Computed values

mBJ run on Y₂AlN₃ (#71) finished: directionally averaged hole effective mass (harmonic mean) = 0.519 m0